Computed values

Calculations on tetragonal sodium silver lutetium fluoride NaAg2LuF8 (space group No. 97) with r²SCAN yield a ΔE_hull of 1 meV per atom, a cohesive energy (E_coh) of 4.15 eV per atom and a calculated density of 5.91 g/cm3.

With r2SCAN+U, we obtain for KNi(SeO4)2 (space group P-1) a shortest Se–O bond length of 1.61 Å, a shortest Ni–O bond length of 1.89 Å and a shortest K–O bond length of 2.79 Å.

With r²SCAN, we obtain for tetragonal Ru2GaSn intermetallic (space group No. 123) an ε′(633 nm) of 9.2 and a dielectric loss factor ε″ at 633 nm wavelength of 13.

With r²SCAN, we obtain for cubic magnesium iridium antimonide MgIrSb (space group No. 216) a density of states at the Fermi level with spin-orbit coupling of 0.59 per eV per atom.

Calculations on LiPdPSe4 (space group I4/mcm) with r2SCAN shifted to the HSE06 gap yield a calculated onset–gap separation (E_onset − E_gap) of 0.67 eV, a direct absorption edge (α = 10 μm⁻¹) of 2.44 eV, a direct optical absorption coefficient α at λ = 589 nm of 0.30 per μm and an ideal solar conversion efficiency of a 0.5 micron thick PV cell without phonon-assisted absorption of 12.6 %.

Calculations on tetragonal TiVAl6 intermetallic (space group No. 123) with r²SCAN yield an ε′(633 nm) of 3.7 and a dielectric loss factor ε″ at 633 nm wavelength of 21.

With r²SCAN, we obtain for CuAlCr4Se8 (space group F-43m) an average spin moment per Cr atom including induced moments of 3 μB.

Calculations on the 121Sb Mössbauer spectrum of Mg2InSbN4 (space group Pmn21) with r²SCAN yield a Sb Mössbauer shift δ (w.r.t. InSb) of 4.69 mm/s, a quadrupole coupling eQV_zz at the Sb site of -0.22 mm/s, a Sb-site Vzz of 0.50 ×10²¹ V/m² and a (Vxx − Vyy)/Vzz at the Sb site of 0.55.

Calculations on Ba4As2P (space group I-42d) with r2SCAN+rVV10 yield a resistivity × MFP, worst axis of 48.1 ×10⁻¹⁶ Ω m² and a degree of spin polarization of the current of -12 %.

With r²SCAN, we obtain for rhombohedral calcium tantalum selenide CaTa4Se8 (space group No. 166) an elastic tensor component C11 of 117 GPa, an elastic tensor component C12 of 23.0 GPa, an elastic tensor component C13 of 26.4 GPa, an elastic tensor component C33 of 45.1 GPa, an elastic tensor component C44 of 20.9 GPa and an elastic tensor component C14 of -11.6 GPa.

Calculations on Th2Mn2Ge2C (space group C2/m) with r²SCAN yield a ΔEf of -0.60 eV per atom.

Calculations on trigonal SnSb2O6 (space group No. 162) with r²SCAN yield a m*_DOS (electrons) of 0.38 mₑ, an effective DOS Nc (T = 300 K) of 5.9e+18 cm⁻³, a gap to the next-higher conduction band of 2.72 eV, a valence-band hole effective mass of 0.65 mₑ, a density of states effective mass of holes of 1.0 mₑ and a VB effective density of states at 300 K of 2.6e+19 cm⁻³.